First-principles data

PBEsol predicts that Sn₃Pt₂Mg (space group I4̄2d, tetragonal) has a shear elastic modulus of 35 GPa and an elastic modulus of 93 GPa.